AlScN₂ [R-3m, #166], R-3m-type order, 38% pairs of dissimilar atoms
functional: r2SCAN
total energy with respect to the R-3m configuration with 25% unlike-atom pairs: -2.264 meV per atom